Simulation summary

Formula & Symmetry & Case & Method & Remark & Result \\
\hline
oxidative addition reaction PtCl₂(CO) + NH₃ → PtH(NH₂)Cl₂(CO) in the gas phase & - & - & r2SCAN-D4//ωB97X-D3(BJ) & the same calculation in ωB97M-V missed its lab check on transition metals' reaction enthalpies & enthalpy change of the reaction at 298 K 5.8 kJ/mol \\
amorphous HfO$_2$ on an amorphous In$_3$GaZn$_2$O$_8$ substrate & - & Zn atom (bonded to 3 O at 1.98 to 2.13 Å and 1 Ga at 2.48 Å; 3.0 Å from the defect's centre; 1.3 Å into the amorphous In3GaZn2O8 from the interface) at an O vacancy with added H (charge +1; 0.4 Å into the amorphous HfO2 from the interface) in a stack & PBEsol ΔSCF on HSE06 geometries & atoms' shifts narrowly missed their lab check; one small model of the interface; atoms move off their sites; the passivant doesn't stay bonded at the defect & Zn 2p binding energy shift relative to the average inside the defect-free amorphous In$_3$GaZn$_2$O$_8$ 0.19 eV; initial-state Zn 2p CLS vs. the mean line of the defect-free a-In$_3$GaZn$_2$O$_8$ interior 0.70 eV; final-state contribution to the Zn 2p core-level shift relative to the mean line inside defect-free amorphous In$_3$GaZn$_2$O$_8$ -0.51 eV \\
the gas-phase dissociation Mo(cod)(CO)⁺ → Mo(CO)⁺ + cod & - & cod: 1,5-cyclooctadiene & ωB97M-V//ωB97X-D3(BJ) & not checked against measurements; far from the other functionals & dissociation energy (T = 0 K) 3.08 eV \\
free pair of neutral fluorine and tungsten atoms & - & different orbitals for different spins, lowest state found & scalar-relativistic CCSD(T) & unlike r2SCAN's & number of excess majority-spin electrons at a distance of 1.6 Å 3 \\
gaseous MoS & - & name: molybdenum monosulfide & ωB97M-V//ωB97X-D3(BJ) & spin-contaminated & E(cation, optimized) − E(cation, neutral geometry) -0.05 eV \\
gas-phase reaction LaCp2(OSiMe3) → LaCp2 + OSiMe3 & - & - & ωB97M-V//PBE0-D3(BJ) & not checked against measurements & reaction enthalpy for bond cleavage at 298 K 551.5 kJ/mol; Δ$_r$G (298 K, 1 bar) 508 kJ/mol; Δ$_r$G (500 K, 1 bar) 474 kJ/mol; Δ$_r$G (700 K, 1 bar) 440 kJ/mol \\
a-SiO$_2$ with an OH site density of 4.1 sites/nm² & - & reaction O-H* + MoCl5 → O-MoCl4* + HCl at a full inhibitor layer of 2,2,6,6-tetramethyl-3,5-heptanedione (enol) (bound by Hthd + OH* → C11H19O2* + H2O; 1.4 per nm²), less one molecule per cell,, lateral cell area 1.45 nm², under 10 Pa of gas & transition-state theory on r2SCAN+rVV10 & not checked against measurements; from a constrained structure, not a true saddle; one patch of a glass that a learned potential made; the products lie above the transition state; the slab has a lower form; with estimated vibrations & Arrhenius activation energy referenced to the adsorbed state at 400 °C 0.52 eV; log10 of the pre-exponential factor for the reaction from the adsorbed state in s⁻¹ at 400 °C 13.2; decadic logarithm of the rate coefficient in s⁻¹ for reaction out of the adsorbed state at 400 °C 9.3; log10 of the reaction probability per surface collision at 400 °C -0.2 \\
dissociative electron capture by gaseous Co(CO)(NO) to form the Co(NO)⁻ anion and neutral CO & - & - & ωB97M-V//ωB97X-D3(BJ) & not checked against measurements; unsure, as CCSD(T) disagrees; spin-contaminated & minimum energy thermochemically required for the reaction at 0 K 0.31 eV \\
gas-phase ion-pair formation e⁻ + ReMe4 → ReMe3⁺ + CH3⁻ + e⁻ & - & - & PBE0-D3(BJ)//ωB97X-D3(BJ) & not checked against measurements & minimum energy thermochemically required for the reaction at 0 K 9.15 eV \\
Si3Ge (P-4m2) with B on 2.08% of the Ge sites (2.5×10²⁰ cm⁻³) & - & ordered alloy, periodic array of neutral dopants, at the undoped r2SCAN lattice, no spin-orbit coupling & LAK on r2SCAN geometries & the same calculation in HSE06 missed its lab check & m$_{opt}$,c of the pristine host under rigid-band hole doping to the same carrier concentration 0.330 m₀; hole optical effective mass perpendicular to c from the rigid bands of the pristine host at equal carrier density 0.332 m₀ \\
an adlayer of AlCl on Al/Ir-terminated IrAl(110) & - & 1.02 nm² cell & optB88-vdW//rev-vdW-DF2 & not checked against measurements; the surface itself rearranges & average E$_{ads}$ at 9.8 adsorbates/nm², negative for exothermic adsorption -2.62 eV \\
CH$_3$C(CH)CH$_3$/Rh(111) adsorption system & - & - & RPBE//rev-vdW-DF2 & the same calculation in rev-vdW-DF2 missed its lab check & formation energy ΔE$_f$ with respect to gaseous CH$_4$ and H$_2$ 3.97 eV \\
bare W(110) & - & reaction Mo(CO)6 → Mo(CO)5* + CO* at a full inhibitor layer of acetylacetone (enol) (bound by Hacac → C5H7O2* + ½ H2; 2.7 per nm²), 1.48 nm² cell & rev-vdW-DF2//r2SCAN+rVV10 & not checked against measurements; other bonds change too; the inhibitors move aside, over an unknown barrier & reaction energy to the adsorbed products, relative to the separated reactants 0.56 eV \\
amorphous In-Zn oxide (In:Zn = 1:3) & - & Zn atom (bonded to 4 O; 3.33 Å from the defect) at interstitial H (charge -1; as a hydroxyl; nearest metals Zn at 2.6 Å, In at 2.7 Å, In at 2.8 Å, Zn at 2.9 Å and Zn at 2.9 Å) & DFT (r2SCAN) & such values missed their lab check; a learned potential made the glass; it may ionize in a larger cell; metals trap two of the electrons, and in HSE06 such forms are almost never as stable as charge +1 & C_Q(⁶⁷Zn) 22.9 MHz; electric field gradient asymmetry parameter 0.61 \\
amorphous In-Ga-Zn-O (In:Ga:Zn = 1:2:1) & - & Ga atom (bonded to 4 O; 1.99 Å from the defect) at an O vacancy (charge +2; the missing O was bonded to 2 In and 1 Ga; nearest metals Ga at 2.0 Å, In at 2.0 Å, In at 2.9 Å, In at 3.4 Å and Ga at 3.5 Å) & DFT (r2SCAN) & not checked against measurements; a learned potential made the glass; includes a lasting rearrangement of the glass; without the cell's charged background, about 0.2 eV higher per unit of positive charge; with the core hole its sign may differ & Ga 1s binding energy shift in the initial-state approximation, relative to the Ga mean in the pristine film 0.39 eV; defect-induced initial-state shift in the Ga 1s binding energy of the same atom 0.68 eV \\
loss of O$_2$CH from Zn(O$_2$CH)$_2$ to give Zn(O$_2$CH) in the gas phase & - & - & r2SCAN-D4//ωB97X-D3(BJ) & not checked against measurements & 0 K bond dissociation energy 4.18 eV \\
TiN(111), with a full layer of NH in the places of the next N & - & Cl atom (in Cl3Ti; bonded to Ti; accepting an H bond from N; Cl-Ti 2.31 Å; one of 2 alike) of the adsorbed product of the step N-H* + TiCl4 → N-TiCl3* + HCl, coverage 1.08 per nm² & PBEsol ΔSCF on r2SCAN+rVV10 geometries & not checked against measurements; an idealized termination; the product may have lower forms & Cl 2p3/2 BE shift (after adding the work function of the surface without adsorbates, reference: Cl attached to Ti in TiCl$_4$ vapor) -5.54 eV \\
free pair of neutral helium and lead atoms & - & energies in the center-of-mass system, collision at zero impact parameter, lowest state found & scalar-relativistic Hartree-Fock & not checked against measurements; lacks spin-orbit coupling, which matters here & distance of closest approach r$_0$ at E = 1 eV 1.885 Å; distance of closest approach r$_0$ at E = 3 eV 1.577 Å; distance of closest approach r$_0$ at E = 10 eV 1.260 Å; distance of closest approach r$_0$ at E = 30 eV 0.991 Å; distance of closest approach r$_0$ at E = 100 eV 0.712 Å \\
magnesium-doped tetragonal Hf$_{0.5}$Zr$_{0.5}$O$_2$ (space group P42/nmc) with Mg on 3.12% of its cation sites and compensating vacancies on 1.56% of its O sites & - & coherent with the (001) plane of the polar phase at +1% biaxial strain, in its own most stable orientation, one SQS supercell (Zr$_{16}$Hf$_{15}$MgO$_{63}$) & r2SCAN+rVV10 & the tetragonal cell is distorted, and is tetragonal only on average & mean Born dynamical charge of Mg 2.26 e; mean Born dynamical charge of Hf 5.21 e; mean Born dynamical charge of Zr 5.33 e; mean Born dynamical charge of O -2.63 e \\
clean Mo(110) surface & - & reaction [C6H12BO2]* + MoCl5 → Cl* + [C6H12BO2]MoCl4* at a full inhibitor layer of pinacolborane (bound by HBpin → BC6H12O2* + ½ H2; 2.6 per nm²), lateral cell area 1.54 nm², under 10 Pa of gas & transition-state theory on rev-vdW-DF2//r2SCAN+rVV10 & not checked against measurements; each molecule is taken to wait as the bound ion; from a constrained structure, not a true saddle; the adsorbed precursor is ionized, so this holds only at about one per cell; the final products' energy is unknown; with estimated vibrations & lg(r$_{net}$ / s⁻¹) per site, competing pathways excluded, T = 250 °C -23.8; lg(r$_{net}$ / s⁻¹) per site, competing pathways excluded, T = 400 °C -16.4; lg(r$_{net}$ / s⁻¹) per site, competing pathways excluded, T = 550 °C -13.4 \\
clean, 2×1-reconstructed (001) face of silicon & - & band of the symmetric Si-H stretch of SiH2 bonded to C and Ge (one mode per cell) at the reacting site after the step SiH3CH3(g) → SiH2CH3* + H* (at neighbouring atoms of two dimers in one row (bare Ge and bare Ge)), supercell cross-section 2.4 nm² & rev-vdW-DF2 & the product may have lower forms & mean bond distance of the stretching bonds 1.497 Å \\
Pd solute atom at the Σ3 (112) symmetric tilt grain boundary about [1$\bar{1}$0] in fcc Cu & - & one segregated atom for every 0.63 nm² of boundary & DFT (PBEsol) & only its sign in r2SCAN was checked against measurements & free-surface minus interface segregation energy per solute atom (Rice-Wang, negative = embrittling), with the most stable site on either fracture surface 0.02 eV \\
romarchite (SnO) & - & $\mathrm{F_{O}}$, charge state +1 & DFT (r2SCAN) & - & ⟨q$_{Bader}$⟩ over 4 Sn atoms at 2.4 Å from the defect centre 1.33 e; ⟨q$_{Bader}$⟩ over 4 O atoms at 2.6 Å from the defect centre -1.31 e; ⟨q$_{Bader}$⟩ over 2 O atoms at 3.8 Å from the defect centre -1.31 e; ⟨q$_{Bader}$⟩ over 2 O atoms at 3.9 Å from the defect centre -1.31 e; ⟨q$_{Bader}$⟩ over 2 Sn atoms at 4.2 Å from the defect centre 1.32 e; Sn Bader charge (one atom, 4.3 Å from the defect center) 1.32 e \\
β-Ga$_2$O$_3$ & - & $\mathrm{N_{i}}$, spin state with total moment 1 μB for defect charge 0 and 0 μB for defect charge -1, metastable form of the defect at charge 0 & HISS & such values missed their lab check & vertical emission energy for radiative capture of an electron by the defect in charge state 0 0.29 eV; vertical excitation energy from the defect level to the CBM, initial charge state -1 3.80 eV \\
ferroelectric orthorhombic HfO$_2$ & - & $\mathrm{N_{O}}$-$\mathrm{Ti_{Hf}}$ associate, energetically preferred configuration in each charge state & DFT (r2SCAN) & its two charges lie on unlike sites or axes; not checked against measurements & trap level E$_t$ − E$_v$ (+/-) 1.26 eV; pressure coefficient of ε(+1/-1) − E$_V$ -1 meV/GPa; pressure coefficient of the depth of the (+1/-1) charge transition level below the conduction band edge 12 meV/GPa \\
rhombohedral YOF & R-3m & C on F's site & r2SCAN with HSE06 band edges & - & ZPL energy for electron capture by the +3 charge state 3.46 eV; d$_{FC}$ (electron capture, initial charge state +3) 1.91 eV; ⟨ħω⟩ (e⁻ capture, initial q = +3) 76 meV; classical barrier for electron capture by multiphonon emission at a center of charge +3 0.32 eV; 300 K emission peak width (FWHM) for capture of a CBM electron by the +3 charge state 0.95 eV \\
free-standing α-PbO$_2$-type (Pbcn) SnO$_2$(100) slab with 8 cation layers & - & indexed with a = 4.7 Å, b = 5.7 Å, c = 5.2 Å, no adsorbates & one-shot HSE06 on r2SCAN+rVV10 orbitals and geometries & not checked against measurements & surface energy γ (mean of both faces) 1.80 J/m^2; energy relative to bulk rutile (P42/mnm) 479.9 meV per cation; parent-crystal energy referenced to the bulk P42/mnm rutile phase 59.5 meV per cation \\
EBCHDRu/(CH₃)₂NNH₂ thermal ALD process for Ru on Ru(0001) & - & doses: 10 Pa for 2 s then 100 Pa for 10 s, with 5 s purges, PhEt: ethylbenzene, chd: 1,3-cyclohexadiene & a mean-field microkinetic model on RPBE//rev-vdW-DF2 (worse than guessing on published processes) & this model missed its lab check; the model has no sink for the precursor's carbon, so any that stays limits growth; no growth of Ru, with solid C favoured; that may be false, as this functional puts deposition too far uphill & net Ru deposition per ALD cycle at 100 °C 0.00 atoms/nm²; net Ru deposition per ALD cycle at 200 °C 0.00 atoms/nm² \\
reaction IrO(Cp)* → IrO* + (Cp)* on Ir(111) & - & - & RPBE//rev-vdW-DF2 & this method puts whole depositions too far uphill & reaction energy with each species adsorbed separately -0.66 eV \\
substitutional H on an O site in amorphous gallium zinc oxide (Ga/Zn = 1/1) & - & site-averaged & hybrid DFT (HSE06) & a learned potential made the glass; not checked against measurements; leaves out levels buried in the valence band, so may be too shallow; some of its traps are shallow in r2SCAN, and may ionise in a larger cell & occupied Kohn-Sham defect level with respect to the conduction band edge, charge -1 -1.60 eV \\
gaseous MoCp2(NH2)2⁻ & - & doublet, anion of: diamidobis(cyclopentadienyl)molybdenum & B2GP-PLYP-D3(BJ)//ωB97X-D3(BJ) & a ground state's spin is unsure & electronic energy difference E(quartet) − E(doublet) 0.26 eV \\
unsupported 8-cation-layer slab model of the rutile (P42/mnm) GeO$_2$ (100) surface & - & bare surfaces & r2SCAN+rVV10 & not checked against measurements & average net cation charge from Bader analysis in cation layer 1 from the surface, mean of both surfaces 2.45 e; average net cation charge from Bader analysis in cation layer 2 from the surface, mean of both surfaces 2.58 e; average net cation charge from Bader analysis in cation layer 3 from the surface, mean of both surfaces 2.59 e; average net cation charge from Bader analysis in cation layer 4 from the surface, mean of both surfaces 2.59 e \\